MACE-MPA-0+D3(BJ) (machine-learned potential) predicts that monoclinic O4 Si1 Sn1 in C2 (-1.2% biaxial strain in the (010) plane) has an energy relative to the unstrained cell of 1.011 meV/atom and a mean in-plane stress, positive in tension of -0.737 GPa.

r²SCAN predicts that orthorhombic S1 Se2 Zn3 in Cmc2_1 (-4.5% biaxial strain in the (100) plane) has a mean electron mass of 0.15 electron masses.

GGA-PBE gives rhombohedral cesium germanium bromide a hole mass (harmonic mean over directions) of 0.189 m_e.

GGA-PBEsol predicts that orthorhombic Ni3 Pt1 in Cmmm (+4.5% shear strain between [010] and [100]) has a net moment of 0.53 μB per atom. In the lab, unstrained Ni0.75Pt0.25 (alloy) shows a saturation moment per atom of 0.44 μB.

PW91 predicts that a sheet of MgBr2 (remark: without LO-TO splitting) has a top optical phonon of 324 cm⁻¹.

PET-OMAD-S (machine-learned potential) gives trigonal Cd1 Hg1 S8 Zn6 in P3m1 a lowest optical phonon at the zone centre (negative if imaginary) of 20.32 cm⁻¹.

DFT-LDA predicts that trigonal Al2 Co1 in P-3m1 has a density of states within about 0.2 eV of the Fermi level of 0.644 states/eV per atom, a mean Fermi velocity of 4.377 10⁵ m/s, a spin polarisation near the Fermi level of -4.77 % and a largest spin moment on one atom of 0.464 μB.

GFN1-xTB (tight binding) predicts that AlB3N3P in P3m1 has a volume of 8.6 Å³ per atom.

HSEsol predicts that zinc-blende InAs in F-43m has a calculated band gap of 0.37 eV. In the lab, it shows a band gap of 0.36 eV (zinc blende).

GGA-PBEsol predicts that Hf5Ga3 in P63/mcm (+1.2% biaxial strain in the (0001) plane) has a density of states within about 0.4 eV of the Fermi level of 0.737 states/eV per atom, an energy relative to the unstrained cell of 4.735 meV/atom and a mean in-plane stress, positive in tension of 3.346 GPa.

HSE gives delafossite copper indium oxide (-1% uniaxial strain along [0001]) a calculated band gap of 1.57 eV.

GGA-PBEsol gives rhombohedral scandium aluminate in R3c (+3% biaxial strain in the (0001) plane, other dimensions held) a static permittivity of 18.6.